First-principles data

Crystal & System & Theory & Remark & Result \\
\hline
amorphous oxide with a metal composition of In:Ga:Zn = 2:1:1 & O atom (neighbours Zn at 1.97 Å (which has 4 O), In at 2.02 Å (4 O), In at 2.23 Å (6 O), In at 2.48 Å (6 O); 2.42 Å from the defect) at an O vacancy (charge +1; the missing O was bonded to 2 In and 2 Zn; nearest metals Zn at 1.8 Å, Zn at 1.9 Å, In at 2.0 Å, In at 2.4 Å and Ga at 3.7 Å) & HSE06 on r²SCAN geometries & not checked against measurements; a learned potential made the glass; it may ionize in a larger cell; this form is never the stable one in HSE06 & one-third of the trace of the ¹⁷O hyperfine tensor -49.6 MHz; smallest-magnitude principal value of the ¹⁷O hyperfine tensor -40.7 MHz; intermediate-magnitude ¹⁷O A-tensor principal component -41.2 MHz; principal value of A(¹⁷O) with the largest magnitude -66.9 MHz \\
Si(001)-(2×1) with all other surface sites capped by H & reaction GeCl2(g) → GeCl2* (addition to dangling bonds; the Ge atom bridges the two sites) at the two atoms of one dimer (bare Ge and bare Ge), 2.36 nm² cell & r²SCAN+rVV10 & one of the step's bonds has already formed & zero-point correction to E$_{ads}$ before reaction 0.03 eV \\
gas-phase reaction YH3 + NH3 → YH2(NH2) + H2 & - & CCSD(T)//PBE0-D3(BJ) & not checked against measurements & ΔrH(298 K) -115.5 kJ/mol \\
pair of neutral F and Rb atoms in vacuum & lowest electronic state found, head-on collision, by centre-of-mass energy & scalar-relativistic r²SCAN & not checked against measurements & minimum approach distance at an energy of 1000 eV 0.4398 Å; minimum approach distance at an energy of 3000 eV 0.2869 Å \\
freestanding Hf$_{0.5}$Zr$_{0.5}$O$_2$ membrane with (111) faces and 6 cation layers, derived from the polar oIII polymorph (Pca2_1) & polar axis c, Hf and Zr in alternate planes, bare & r²SCAN+rVV10 & not checked against measurements & average bond distance in metal layer 1 counting from the positively polarised surface 2.109 Å; average bond distance in metal layer 2 counting from the positively polarised surface 2.129 Å; average bond distance in metal layer 3 counting from the positively polarised surface 2.131 Å; average bond distance in metal layer 4 counting from the positively polarised surface 2.130 Å; average bond distance in metal layer 5 counting from the positively polarised surface 2.132 Å; average bond distance in metal layer 6 counting from the positively polarised surface 2.115 Å \\
acid dissociation [WO(O$_2$)(OH)$_2$(H$_2$O)$_2$] ⇌ [WO$_2$(O$_2$)(OH)]⁻ + H⁺ + 2 H$_2$O in water & ligand, in any protonation state: peroxide & PBE0-D3(BJ)/SMD//B3LYP-D4 with 12 explicit outer waters & the same calculation in ωB97M-V/SMD missed its lab check; the method's mean absolute error on like measurements is 2.2 log units & acidity constant pK_a at 25 °C -0.3 \\
Ga-Lu co-doped wurtzite AlN with 16.7% Ga and 16.7% Lu on the cation sites & stress-free, one quasi-random Al32Ga8Lu8N48 cell & r²SCAN & - & v$_L$ along c at constant D 7.83 km/s \\
gas-phase dissociative ionization e⁻ + InEtCl → InEt + Cl⁺ + 2 e⁻ & - & PBE0-D3(BJ)//ωB97X-D3(BJ) & not checked against measurements & thermochemical threshold at 0 K 15.95 eV \\